First-principles data

Q: What does PBEsol on r2SCAN geometries give for dissolved V in Ni2Al3 [P-3m1] (rich limits set by the pure elements or spontaneous vacancies, ignoring other compounds) (remark: the same calculation in r2SCAN missed its lab check; this route is in doubt)?
A: The activation energy for Ni-vacancy-mediated diffusion at equilibrium under Ni-rich conditions, referenced to the most stable site is 6.04 eV, the equilibrium activation energy for diffusion by the Al vacancy mechanism, relative to its most stable site (Ni-rich limit) is 2.74 eV, the equilibrium activation energy for diffusion by the Ni vacancy mechanism, relative to its most stable site (Al-rich limit) is 2.12 eV and the activation energy for Al-vacancy-mediated diffusion at equilibrium under Al-rich conditions, referenced to the most stable site is 3.99 eV.

Task: estimate the DFT-r2SCAN result for gallium impurity atoms dissolved in Ni$_2$Si (dinickel silicide) [Pnma, no. 62] (Δμ$_i$ ≤ 0 and vacancy E$_f$ ≥ 0 as the only bounds on the rich limits, no limits from other compounds) (remark: this method missed its lab check).
Answer: activation energy for Ni-vacancy-mediated diffusion at equilibrium under Ni-rich conditions, referenced to the most stable site 4.88 eV and equilibrium activation energy for diffusion by the Ni vacancy mechanism, relative to its most stable site (Si-rich limit) 1.72 eV